HISS run on V_O with added Cl near the a-Al2O3/a-InGaZnO4 interface, 5.1 angstroms inside the Al2O3 (amorphous) from interface 1 (remark: one site in one model; shallow levels aren't counted) finished: charge state stable throughout the band gap of amorphous InGaZnO4 = 1 e
HSE06 hybrid DFT run on V_O with added S near the a-SiO2/a-InGaZnO4 interface, 1.2 angstroms inside the InGaZnO4 (amorphous) from interface 2 (remark: one site in one model; shallow levels aren't counted) finished: charge state stable throughout the band gap of amorphous InGaZnO4 = 0.00 e